Formula, Space group, System, Theory, Remark, Result
In4AsPBi2, I-4, -, DFT (PBEsol), -, volume 31.8 Å³/atom
CuRuZr4, "Cmmm, #65", ε_biax = +0.5% in the (100) plane, DFT (r2SCAN), -, "density of states within about 0.2 eV of the Fermi level 0.597 states/eV per atom; energy relative to the unstrained cell 0.555 meV/atom; mean in-plane stress, positive in tension 0.954 GPa"
VLiTe2, "P63/mmc, #194", ε_biax = +2% in the (0001) plane, PET-OMAD-S (machine-learned potential), without LO-TO splitting, highest zone-center phonon frequency 299 cm-1
SrHOBr, P63mc, -, HSEsol+SOC, -, volume 19.5 Å³/atom
B2 GaCo, "Pm-3m, #221", -, DFT (LDA), without LO-TO splitting, highest zone-center phonon frequency 251 cm-1
ordered Cd0.75Hg0.25S0.75Te0.25, "R3m, #160", -, DFT (r2SCAN), -, mean electron effective mass 0.09 m_e
Mo9W2Nb, "Immm, #71", ε_biax = -0.75% in the (010) plane, hybrid DFT (HSE06), -, theoretical band gap 0.00 eV
PbSnZrBa3O9, "P3m1, #156", -, MACE-MPA-0 (machine-learned potential), -, volume 15.5 Å³/atom
stannite-type HgCu2GeTe4, -, -, hybrid DFT (HSE06), -, volume 28.8 Å³/atom
Co2BaF6, "P-31m, #162", -, LDA+SOC, -, net magnetic moment 0.67 μB/atom
YTeBr, "Pmmn, #59", ε_biax = +2% in the (001) plane, HSE06+D3, without LO-TO splitting, highest zone-center phonon frequency 193 cm-1
molybdenum diboride, "P63/mmc, #194", -, WC, -, density of states within about 0.4 eV of the Fermi level 0.273 states/eV per atom